Calculated properties

According to r2SCAN, TiSi2 (titanium silicide) (Fddd, #70) (C54 phase, b < a < c, uniaxial tension along [001], all other stress components relaxed) (remark: past the first instability in r2SCAN) has a distance between the Ti-Si neighbours that the load stretches most (at 25% tensile strain) of 2.989 Å.